{"formula": "the gas-phase dissociative electron attachment e⁻ + SiMe2(NCO) → SiMe(NCO)⁻ + CH3", "xc": "B2GP-PLYP-D3(BJ)//ωB97X-D3(BJ)", "remark": "not checked against measurements", "minimum energy thermochemically required for the reaction at 0 K [eV]": 1.56}
{"formula": "gas-phase dissociative ionization e⁻ + InMe(OtBu) → InMe⁺ + OtBu + 2 e⁻", "xc": "B2GP-PLYP-D3(BJ)//ωB97X-D3(BJ)", "remark": "not checked against measurements", "minimum energy thermochemically required for the reaction at 0 K [eV]": 9.33}
{"formula": "the gas-phase dissociative ionization e⁻ + GeCl3(NHtBu) → GeCl3 + NHtBu⁺ (rearranged) + 2 e⁻", "xc": "r2SCAN-D4//ωB97X-D3(BJ)", "remark": "not checked against measurements", "minimum energy thermochemically required for the reaction at 0 K [eV]": 8.11}
{"formula": "gas-phase ion-pair formation e⁻ + IrCp(CO)(PMe3) → IrCp(PMe3)⁻ + CO⁺ + e⁻", "xc": "r2SCAN-D4//ωB97X-D3(BJ)", "remark": "not checked against measurements", "minimum energy thermochemically required for the reaction at 0 K [eV]": 16.47}
{"formula": "gas-phase dissociative electron attachment e⁻ + GeH3(NHtBu) → GeH3⁻ + NHtBu", "xc": "r2SCAN-D4//ωB97X-D3(BJ)", "remark": "not checked against measurements", "minimum energy thermochemically required for the reaction at 0 K [eV]": 1.45}
{"formula": "gas-phase dissociative ionization e⁻ + tBuCl → CH3CCl(CH2)CH3 + H⁺ + 2 e⁻", "case": "parent molecule: tert-butyl chloride", "xc": "CCSD(T)//ωB97X-D3(BJ)", "minimum energy thermochemically required for the reaction at 0 K [eV]": 17.92}
{"formula": "gas-phase dissociative ionization e⁻ + Cu(NEtMe) → Cu⁺ + NEtMe + 2 e⁻", "xc": "ωB97M-V//ωB97X-D3(BJ)", "remark": "not checked against measurements", "minimum energy thermochemically required for the reaction at 0 K [eV]": 9.60}
{"formula": "gas-phase dissociative electron attachment e⁻ + Sb(OEt)3 → Sb(OEt)2⁻ + OEt", "xc": "r2SCAN-D4//ωB97X-D3(BJ)", "remark": "not checked against measurements; a structure keeps a stray imaginary mode", "minimum energy thermochemically required for the reaction at 0 K [eV]": 1.89}
{"formula": "the gas-phase ion-pair formation e⁻ + GaH2Et → GaHEt⁺ + H⁻ + e⁻", "xc": "r2SCAN-D4//ωB97X-D3(BJ)", "remark": "not checked against measurements", "minimum energy thermochemically required for the reaction at 0 K [eV]": 9.05}
{"formula": "electron-attachment-induced CO loss from gas-phase Rh(CO)(NO) giving Rh(NO)⁻", "xc": "CCSD(T)//ωB97X-D3(BJ)", "remark": "not checked against measurements; some of this molecule's thresholds have a large triples correction", "minimum energy thermochemically required for the reaction at 0 K [eV]": 0.89}
{"formula": "electron-impact dissociative attachment of CH3OO gas forming OCH3 and O⁻", "case": "parent molecule: methylperoxyl radical", "xc": "CCSD(T)//ωB97X-D3(BJ)", "remark": "not checked against measurements", "minimum energy thermochemically required for the reaction at 0 K [eV]": 1.14}
{"formula": "gas-phase DI process e⁻ + Pd(CO)2 → 2e⁻ + Pd(CO)⁺ + CO", "xc": "PBE0-D3(BJ)//ωB97X-D3(BJ)", "remark": "not checked against measurements", "minimum energy thermochemically required for the reaction at 0 K [eV]": 10.02}
{"formula": "the gas-phase dissociative ionization e⁻ + SnF4(SMe2) → SnF3(SMe2) + F⁺ + 2 e⁻", "xc": "PBE0-D3(BJ)//ωB97X-D3(BJ)", "remark": "not checked against measurements", "minimum energy thermochemically required for the reaction at 0 K [eV]": 21.93}
{"formula": "the gas-phase dissociative electron attachment e⁻ + RuCl3Br → RuCl2Br⁻ + Cl", "xc": "PBE0-D3(BJ)//ωB97X-D3(BJ)", "remark": "not checked against measurements; a ground state's spin is unsure", "minimum energy thermochemically required for the reaction at 0 K [eV]": -1.14}
{"formula": "gas-phase electron-impact ion-pair formation H2O2 + e⁻ → OH⁺ + OH⁻ + e⁻", "case": "parent molecule: hydrogen peroxide", "xc": "r2SCAN-D4//ωB97X-D3(BJ)", "remark": "not checked against measurements", "minimum energy thermochemically required for the reaction at 0 K [eV]": 13.31}
{"formula": "gas-phase dissociative electron attachment e⁻ + SeH(NEtMe) → SeH + NEtMe⁻", "xc": "B2GP-PLYP-D3(BJ)//ωB97X-D3(BJ)", "remark": "not checked against measurements", "minimum energy thermochemically required for the reaction at 0 K [eV]": 1.41}
{"formula": "gas-phase dissociative electron attachment e⁻ + Ru(EtCp)Et(CO)2 → RuEt(CO)2 + EtCp⁻", "xc": "PBE0-D3(BJ)//ωB97X-D3(BJ)", "remark": "not checked against measurements", "minimum energy thermochemically required for the reaction at 0 K [eV]": 2.01}
{"formula": "gas-phase dissociative electron attachment e⁻ + TaMe4 → TaMe3 + CH3⁻", "xc": "ωB97M-V//ωB97X-D3(BJ)", "remark": "not checked against measurements; a structure keeps a stray imaginary mode; a ground state's spin is unsure; spin-contaminated", "minimum energy thermochemically required for the reaction at 0 K [eV]": 3.01}
{"formula": "electron-impact ion-pair formation from gas-phase RhI(CO)3 producing RhI(CO)2⁻ and CO⁺", "xc": "B2GP-PLYP-D3(BJ)//ωB97X-D3(BJ)", "remark": "not checked against measurements", "minimum energy thermochemically required for the reaction at 0 K [eV]": 13.00}
{"formula": "gas-phase dissociative ionization e⁻ + Hacnac → CH3C(O)CHC(CH3)NH⁺ (rearranged) + CH3 + 2 e⁻", "case": "parent molecule: 4-methylamino-3-penten-2-one", "xc": "r2SCAN-D4//ωB97X-D3(BJ)", "minimum energy thermochemically required for the reaction at 0 K [eV]": 10.88}
{"formula": "gas-phase ion-pair formation e⁻ + MoCl3(NEt2) → MoCl2(NEt2)⁺ (rearranged) + Cl⁻ + e⁻", "xc": "r2SCAN-D4//ωB97X-D3(BJ)", "remark": "not checked against measurements", "minimum energy thermochemically required for the reaction at 0 K [eV]": 7.37}
{"formula": "gas-phase ion-pair formation e⁻ + NHiPr → iPr⁺ + NH⁻ + e⁻", "case": "parent molecule: isopropylaminyl radical", "xc": "r2SCAN-D4//ωB97X-D3(BJ)", "remark": "not checked against measurements", "minimum energy thermochemically required for the reaction at 0 K [eV]": 10.28}
{"formula": "AlF + Cl⁺ + 2e⁻ channel in the electron ionization of gas-phase AlFCl", "xc": "ωB97M-V//ωB97X-D3(BJ)", "remark": "not checked against measurements", "minimum energy thermochemically required for the reaction at 0 K [eV]": 15.70}
{"formula": "the gas-phase dissociative electron attachment e⁻ + WHCl → WCl + H⁻", "xc": "PBE0-D3(BJ)//ωB97X-D3(BJ)", "remark": "not checked against measurements", "minimum energy thermochemically required for the reaction at 0 K [eV]": 2.31}
{"formula": "reaction TaBr5(g) + e⁻ → TaBr4⁻(g) + Br(g)", "xc": "B2GP-PLYP-D3(BJ)//ωB97X-D3(BJ)", "remark": "not checked against measurements", "minimum energy thermochemically required for the reaction at 0 K [eV]": 1.07}
{"formula": "electron-attachment-induced fragmentation of gaseous Y(NH2) into NH2⁻ and a neutral yttrium atom", "xc": "ωB97M-V//ωB97X-D3(BJ)", "remark": "not checked against measurements; an atom's spin-orbit lowering may be too small", "minimum energy thermochemically required for the reaction at 0 K [eV]": 3.57}
{"formula": "the gas-phase ion-pair formation e⁻ + InMe3(C2H4) → InMe3⁻ + C2H4⁺ + e⁻", "xc": "PBE0-D3(BJ)//ωB97X-D3(BJ)", "remark": "not checked against measurements", "minimum energy thermochemically required for the reaction at 0 K [eV]": 10.24}
{"formula": "gas-phase EI fragmentation IrO2Br + e⁻ → [IrOBr]⁺ + O + 2e⁻", "xc": "r2SCAN-D4//ωB97X-D3(BJ)", "remark": "not checked against measurements", "minimum energy thermochemically required for the reaction at 0 K [eV]": 14.97}
{"formula": "dissociative electron attachment to gas-phase Ag(CO) giving Ag⁻ + CO", "xc": "r2SCAN-D4//ωB97X-D3(BJ)", "remark": "not checked against measurements", "minimum energy thermochemically required for the reaction at 0 K [eV]": -1.03}
{"formula": "electron-impact dissociative attachment of SiHFClBr gas forming SiFClBr and H⁻", "xc": "B2GP-PLYP-D3(BJ)//ωB97X-D3(BJ)", "remark": "not checked against measurements", "minimum energy thermochemically required for the reaction at 0 K [eV]": 3.35}
{"formula": "electron-impact dissociative attachment of CoO(OH) gas forming Co(OH) and O⁻", "xc": "B2GP-PLYP-D3(BJ)//ωB97X-D3(BJ)", "remark": "not checked against measurements", "minimum energy thermochemically required for the reaction at 0 K [eV]": 3.41}
{"formula": "dissociative electron attachment to gas-phase PtO producing Pt⁻ and O", "xc": "B2GP-PLYP-D3(BJ)//ωB97X-D3(BJ)", "remark": "not checked against measurements; includes a large, rough spin-orbit shift", "minimum energy thermochemically required for the reaction at 0 K [eV]": 2.10}